First-principles data

Q: What does hybrid DFT (HSE06) give for Ag$_2$WS$_4$ (silver tungsten sulfide) (space group No. 121)?
A: The net magnetic moment is 0.00 μB/atom.

Task: estimate the DFT (r2SCAN) result for Yb$_2$LuTaO$_6$ (ytterbium lutetium tantalum oxide) (space group No. 14).
Answer: net magnetic moment 0.00 μB/atom